{"compound": "HgPaCl4", "space_group": "Imma", "method": "r2SCAN+rVV10", "saturation magnetisation μ_0M_s [T]": 0.058}
{"compound": "K3Nd2SmSe6", "space_group": "No. 12", "method": "r2SCAN+rVV10", "ΔE(VB1–VB2) [eV]": 0.00}
{"compound": "Ba2BiAlS5", "space_group": "No. 36", "method": "r2SCAN+SOC", "valence-band spin splitting [meV]": 3, "SOC-induced conduction-band spin splitting [meV]": 39, "spin-splitting parameter α of the conduction band [eV Å]": 0.40}
{"compound": "Ba2PrSbO6", "space_group": "No. 148", "method": "r2SCAN", "mass per unit volume [g/cm3]": 6.57, "observed": "Ba2PrSbO6 (Fm-3m): density = 6.676 g/cm³"}